Calculations on NbMn₂B₄ (space group Immm) with r2SCAN meta-GGA yield an incompressibility of 254 GPa.
Calculations on SrPdSn (space group Pnma) (spin polarisation off) with r2SCAN meta-GGA yield an incompressibility of 63 GPa.
With r2SCAN meta-GGA, we obtain for Sc₃Ir₄Zn (space group P4/mmm) an incompressibility of 190 GPa.
Calculations on Ca₆SnO₈ (space group Fm3̄m) (spin polarisation off) with r2SCAN+rVV10 yield an incompressibility of 111 GPa.